Calculated properties

| Formula | Symmetry | Case | Functional | Remark | Result |
|---|---|---|---|---|---|
| Sc5SnS4 | R-3m | treated as non-magnetic | DFT (PBE) | - | shear elastic modulus 48 GPa; Young's modulus (Y) 123 GPa |
| AlVO4 | C2/m | - | r2SCAN meta-GGA | - | shear elastic modulus 87 GPa; Young's modulus (Y) 225 GPa |
| Li8SnSi | P4/m | - | the RPA on formation and cohesion (on PBEsol's orbitals) | from white Sn | formation energy E_f at the RPA level -0.31 eV/atom |
| Li2FeBr4 | Cmmm | - | HSE06 hybrid DFT | - | Heyd–Scuseria–Ernzerhof (HSE06) energy gap Eg 3.15 eV |